Simulation summary

formula & symmetry & system & functional & remark & PAW-sphere p spin population of the atom [electrons] \\
\hline
α-quartz SiO$_{2}$ & #154 & H interstitial paired with S at the O position, charge 0, spin 1/2, about C1 symmetry, nucleus: O with 2 Si at 1.61 Å, 2.55 Å from the atom with the most spin & HSE06 hybrid DFT & this charge is never the stable one & 0.010 \\
bixbyite In2O3 & Ia-3 & Mo on In's site next to a vacancy of In, charge +1, spin 1/2, on the In site with 6 O at a mean 2.18 Å and the In site with 6 O at a mean 2.19 Å, about C1 symmetry, nucleus: O with 3 In at 2.16 to 2.30 Å, with the most spin & HSE06 hybrid DFT & this charge is never the stable one & 0.704 \\
argutite (GeO$_{2}$) & - & O-site vacancy paired with Si at the Ge position, charge +1, spin 1/2, about C2v symmetry, nucleus: O with 3 Ge at 1.87 to 1.93 Å, 1.87 Å from the atom with the most spin & HSE06 hybrid DFT & this charge is never the stable one & 0.070 \\
monoclinic HfO$_{2}$ & #14 & Cu interstitial paired with La at the Hf position, charge -1, spin 1/2, about C1 symmetry, nucleus: O with 4 Hf at 2.10 to 2.26 Å, 2.88 Å from the atom with the most spin & HSE06 hybrid DFT & this charge is never the stable one & 0.032 \\
monoclinic Ga$_{2}$O$_{3}$ & - & N at the O position paired with Fe at the Ga position, charge +1, spin 5/2, on the Ga site with 6 O at a mean 2.00 Å and the O site with 3 Ga at a mean 1.87 Å, about Cs symmetry, nucleus: O with 2 Ga at 1.83 to 1.95 Å and 1 Fe at 1.94 Å, 1.94 Å from the atom with the most spin, mean of 2 alike & HSE06 hybrid DFT & - & 0.114 \\
cubic Y$_{2}$O$_{3}$ & #206 & Si at the Y position paired with Ge at the Y position, charge +1, spin 1/2, on the Y site with 6 O at a mean 2.28 Å and the Y site with 6 O at a mean 2.28 Å, about C1 symmetry, nucleus: O with 3 Y at 2.17 to 2.24 Å, 2.59 Å from the atom with the most spin, the higher in isotropic coupling's size of 2 such & HSE06 hybrid DFT & this charge is never the stable one & 0.056 \\
tetragonal HfSiO$_{4}$ & #141 & Y at the Hf position paired with Ti at the Hf position, charge 0, spin 1/2, about C1 symmetry, nucleus: O with 1 Si at 1.67 Å, 1 Ti at 2.04 Å and 1 Hf at 2.69 Å, 2.21 Å from the atom with the most spin & HSE06 hybrid DFT & - & 0.364 \\
hexagonal La$_{2}$O$_{3}$ & #164 & N at the O position paired with N at the O position, charge -1, spin 1/2, on the O site with 6 La at a mean 2.73 Å and the O site with 4 La at a mean 2.39 Å, about Cs symmetry, nucleus: N with 4 La at 2.34 to 2.39 Å, part of the defect, 3.12 Å from the atom with the most spin & HSE06 hybrid DFT & this charge is never the stable one & 0.040 \\
theta-Al$_{2}$O$_{3}$ & - & N at the O position paired with F at the O position, charge -1, spin 1/2, on the O site with 3 Al at a mean 1.83 Å and the O site with 4 Al at a mean 1.93 Å, about C1 symmetry, nucleus: O with 3 Al at 1.77 to 1.79 Å, 1.77 Å from the atom with the most spin & HSE06 hybrid DFT & this charge is never the stable one & 0.049 \\
wurtzite GaN & P63mc & As on N's site next to interstitial H, charge 0, spin 1/2, about Cs symmetry, nucleus: N with 4 Ga at 1.93 to 1.97 Å, 1.97 Å from the atom with the most spin & HSE06 hybrid DFT & this charge is never the stable one & 0.036 \\
monoclinic ZrO$_{2}$ & - & Si at the Zr position paired with Al at the Zr position, charge 0, spin 1/2, about C1 symmetry, nucleus: O with 1 O at 2.12 Å and 3 Zr at 2.16 to 2.22 Å, with the most spin & HSE06 hybrid DFT & a lower, rearranged state exists & 0.488 \\
cubic BN & #216 & S at the N position paired with C at the B position, charge +1, spin 1/2, about C3v symmetry, nucleus: N with 1 C at 1.46 Å and 3 B at 1.56 to 1.61 Å, 1.46 Å from the atom with the most spin, mean of 3 alike & HSE06 hybrid DFT & - & -0.012 \\
HfZrO4 & Pc & Al on Hf's site next to La on Hf's site, polar orthorhombic phase, Hf and Zr in alternate (001) planes, charge -1, spin 1/2, about C1 symmetry, nucleus: O with 1 Al at 2.00 Å, 1 Hf at 2.08 Å, 1 O at 2.20 Å and 1 Zr at 2.22 Å, 2.2 Å from the atom with the most spin & HSE06 hybrid DFT & this charge is never the stable one & 0.302 \\